DFT results

PBEsol gives RuCoSi2 [P21] an average distance from the Co site to its 13 nearest neighbors of 2.599 Å.